DFT results

Compound & Symmetry & System & Functional & Result \\
\hline
YBO3 & Cmcm & - & HSE & theoretical minimum direct band gap 6.12 eV \\
Ta2Nb3C3Te4 & P3m1 & - & GGA-PBE & total magnetic moment per atom 0.00 μ_B/atom \\
trigonal AgCoCl3 & P3m1, #156 & - & r2SCAN+rVV10 & theoretical band-gap energy 0.00 eV \\
inverse trirutile Mn2TeO6 & P42/mnm, #136 & - & GGA-PBE & max. atomic moment 2.52 μ_B; J_s 0.00 T; E(lowest non-FM order) − E(FM) -4 meV per magnetic atom \\
LiMgP & P4/nmm & - & HSE & total magnetic moment per atom 0.00 μ_B/atom \\
tetragonal Sc2TiRh5B2 & P4/mbm, #127 & - & r²SCAN & average volume per atom 13.4 A^3/atom \\
tetragonal Ce2PtIn8 & P4/mmm, #123 & - & GGA-PBE & max. atomic moment 0.76 μ_B; J_s 0.00 T; absolute value of the spin polarization at E_F 0.0 %; E(lowest non-FM order) − E(FM) -2 meV per magnetic atom \\
rhombohedral TlHg2SbTe4 & R-3m, #166 & - & r2SCAN+rVV10 & crystal density 7.51 g/cm^3; energy above the lowest-energy combination of other phases 28 meV/atom; cohesive energy per atom 2.26 eV per atom \\
tetragonal NaAlI4 & P-42c, #112 & - & GGA-PBE & crystal density 2.91 g/cm^3; energy above the lowest-energy combination of other phases 15 meV/atom; cohesive energy per atom 2.53 eV per atom \\
Ba3(AsO4)2 & R-3m & face: (0 0 1) & r2SCAN, with faces that PET-OMat relaxed and DFT didn't & E_form (5 nm NP, MLFF-only slab relaxation) -2.460 eV per atom \\
cubic Ag3SO4 & Fm-3m, #225 & - & r2SCAN+D4, quasi-harmonic to first order & r²SCAN orientation-averaged coefficient of linear thermal expansion at 300 K 18.4 ppm/K; mode-averaged Grüneisen parameter at 300 K calculated with the r²SCAN functional 1.82 \\
BaSb2O6 & P-31m & - & HSE & total magnetic moment per atom 0.00 μ_B/atom \\
monoclinic LiAuTe2O8 & C2/m, #12 & spin-paired calculation & r²SCAN & average volume per atom 13.5 A^3/atom \\
orthorhombic CoBeB2 & Pmc21, #26 & - & r²SCAN & average volume per atom 7.3 A^3/atom \\
orthorhombic VO & Pbcm, #57 & - & r²SCAN & total magnetic moment per atom 0.00 μ_B/atom \\
scotlandite (PbSO3) & - & - & HSE & theoretical band-gap energy 4.36 eV \\